MnSeTe, sheet, two layers, parallel, Se over Mn by LDA -> total magnetic moment per atom 0.94 Bohr magnetons per atom